DFT results

crystal & case & theory & remark & Fe 2p3/2 CLS relative to Fe coordinated to 5 C in an isolated Fe(CO)5 molecule [eV] & final-state component ΔE_final of the Fe 2p3/2 shift from Fe bonded to 5 C in Fe(CO)5 gas [eV] \\
\hline
hydroxylated α-Al2O3(0001), with 15.3 bridging OH per nm² & Fe atom (in C4FeO4; bonded to 4 C, and to O of the surface) of the adsorbed product of the step Fe(CO)5 → Fe(CO)4* + CO, coverage 0.73 per nm² & r²SCAN ΔSCF on r²SCAN+rVV10 geometries & not checked against measurements; the product may have lower forms; less sure, as electrons probably drifted into a level that the hole pulls down; less sure for a transition metal in a compound & -2.64 & -0.87 \\